First-principles data

We ran DD-PBE0 on HSE06 geometries on the Fe$_{Ga}$–S$_{N}$ complex in wurtzite gallium nitride in P6$_{3}$mc (charge +1, spin 5/2, about C3v symmetry, nucleus: Ga with 3 N at 1.91 Å and 1 S at 2.26 Å, 3.75 Å from the atom with the most spin, mean of 3 alike) (remark: the isotropic part lacks core polarization) and found that its A$_{iso}$(⁶⁹Ga) is -2.21 MHz and its anisotropic part (A∥ − a$_{iso}$)/2 of the ⁶⁹Ga hyperfine interaction is 0.64 MHz.